Calculated properties

bare W(110), (diisopropylamino)silane adsorbed on a full inhibitor layer of aniline (bound by aniline → C6H6N* + ½ H2; 2.0 per nm²), less one molecule per cell,, 1.48 nm² cell, gas at 10 Pa; transition-state theory on r²SCAN+rVV10 (remark: not checked against measurements; with estimated vibrations); log10 of the equilibrium site occupancy (fraction of sites) by the intact molecule at 250 °C, neglecting reactions 0.0
amorphous SiO2 with 4.1 OH per nm², Mo(CO)6 adsorbed on a full inhibitor layer of HCOOH (bound by HCOOH + OH* → CHO2* + H2O; 4.1 per nm²), less one molecule per cell,, 1.45 nm² cell, gas at 10 Pa; transition-state theory on HSE06-D3(BJ)//r²SCAN+rVV10 (remark: not checked against measurements; one patch of a glass that a learned potential made; the slab has a lower form; with estimated vibrations); log10 of the equilibrium site occupancy (fraction of sites) by the intact molecule at 250 °C, neglecting reactions -5.8
bare Ru(0001), bis(cyclopentadienyl)nickel adsorbed, 1.01 nm² cell, gas at 10 Pa; transition-state theory on rev-vdW-DF2//r²SCAN+rVV10 (remark: this method missed its lab check on desorption; crowded by its periodic images; the adsorbed molecule has a nearly broken bond); log10 of the equilibrium site occupancy (fraction of sites) by the intact molecule at 250 °C, neglecting reactions 0.0
a-Si3N4 with 4.3 NH2/nm² and 4.3 NH/nm², tricarbonyl(trimethylenemethane)ruthenium adsorbed on a full inhibitor layer of butanoic acid (bound by nPrCOOH + NH2* → C4H7O2* + NH3; 4.3 per nm²), lateral cell area 1.16 nm², under 10 Pa of gas; transition-state theory on optB88-vdW//r²SCAN+rVV10 (remark: not checked against measurements; one patch of a glass that a learned potential made; the slab has a lower form; with estimated vibrations); log10 of the equilibrium site occupancy (fraction of sites) by the intact molecule at 250 °C, neglecting reactions -7.0